Computed values

Q: What does RPBE ΔSCF on r²SCAN+rVV10 geometries give for a Si atom (in SiH2; bonded to 2 H, and to 2 N of the surface) of reacted SiH2I2 (split into SiH2 (on N) and 2 × I (with no bond to the surface)) on TiN(111), with a full layer of NH in the places of the next N (coverage 1.08 per nm²) (remark: not checked against measurements; an idealized termination; other products may be lower)?
A: The EB(Si 2p3/2) + Φ(adsorbate-free surface) − EB(Si 2p3/2, Si bonded to 2 H and 2 I in SiH2I2 gas) is -4.65 eV.

Q: What does r²SCAN ΔSCF on r²SCAN+rVV10 geometries give for a Si atom (in C4H13N2O3Si; bonded to O and 2 N, and to O of the surface) of the adsorbed product of the step O-SiH(NMe2)2* + O3 → O-Si(NMe2)2(OOOH)* (earlier: SiH(NMe2)3 binds at O-H and loses NMe2 as HNMe2) on (101) surface of α-cristobalite SiO2 with a single-silanol density of 4.9 nm⁻² (adsorbate coverage of 0.61 per nm²) (remark: not checked against measurements; the product may have lower forms)?
A: The Si 2p3/2 binding energy shift referenced to Si bonded to H and 3 N in gaseous SiH(NMe2)3 is 1.61 eV, the initial-state part of the Si 2p3/2 shift (relative to Si bonded to H and 3 N in gaseous SiH(NMe2)3) is 2.04 eV and the final-state (screening) part of the Si 2p3/2 shift (relative to Si bonded to H and 3 N in gaseous SiH(NMe2)3) is -0.43 eV.

Task: estimate the RPBE ΔSCF on r²SCAN+rVV10 geometries result for a Si atom (bonded to 4 I, and to O of the surface) of intact adsorbed SiI4 on Ru(0001), with a quarter layer of O in hcp hollows (2×2) (coverage 0.99 per nm²) (remark: not checked against measurements; at best metastable, as a reacted form is lower).
Answer: XPS chemical shift of Si 2p3/2 vs. Si bonded to 4 I in SiI4(g) (adsorbate-free surface work function added) -2.27 eV

Q: What does PBEsol ΔSCF on r²SCAN+rVV10 geometries give for a Si atom (in C3H9Si; bonded to 3 C, and to Au of the surface) of the adsorbed product of the step SiMe3(NMe2) → SiMe3* + NMe2* on pristine gold (111) substrate (adsorbate coverage of 0.86 per nm²) (remark: not checked against measurements; the real surface's full reconstruction is left out; the product may have lower forms)?
A: The core-level Si 2p3/2 binding-energy shift (relative to Si bonded to N and 3 C in gaseous SiMe3(NMe2), after adding the adsorbate-free surface's work function) is -1.11 eV.